First-principles data

crystal & system & functional & entropy at 298 K and 1 bar relative to the separated reactants [J/(mol K)] & total Hirshfeld charge on the first reactant's atoms [e] \\
\hline
complex of Nb(N(CH3)2)4(HCOO) with HN(CH3)2 formed in the gas-phase protolysis of Nb(N(CH3)2)5 by HCOOH & singlet state & ωB97X-D3(BJ) & -190.0 & 0.24 \\